{"formula": "ordered GaSb0.75P0.25", "sg": "P-43m, #215", "xc": "PET-MAD-S 1.6 (machine-learned potential)", "formation energy [eV per atom]": -0.26}
{"formula": "I3SrTl", "sg": "Cmcm, #63", "xc": "r2SCAN meta-GGA", "formation energy [eV per atom]": -1.62}
{"formula": "NbSSe3Te4W3", "sg": "Pm, #6", "xc": "PBE+D3(BJ)", "formation energy [eV per atom]": -0.40}
{"formula": "B1 magnesium sulfide", "xc": "r2SCAN meta-GGA", "remark": "doubtful: it includes the strain energy of another functional's geometry", "formation energy [eV per atom]": -1.68, "experiment": "formation enthalpy -346 kJ/mol (298.15 K)"}
{"formula": "C3Li2Na", "sg": "Imm2, #44", "xc": "r2SCAN meta-GGA", "formation energy [eV per atom]": -0.03}
{"formula": "AlC2V", "sg": "P6_3mc, #186", "xc": "revPBE", "remark": "doubtful: it includes the strain energy of another functional's geometry", "formation energy [eV per atom]": 0.08}
{"formula": "ordered AlAs0.8Sb0.2", "sg": "R3m, #160", "xc": "revPBE+D3(BJ)", "remark": "doubtful: it includes the strain energy of another functional's geometry", "formation energy [eV per atom]": -0.27}
{"formula": "GeHgSe2", "sg": "Pmn2_1, #31", "xc": "DFT (PBE)", "remark": "doubtful: it relaxed to a cell whose proportions differ from the given one's by over 8%", "formation energy [eV per atom]": -0.14}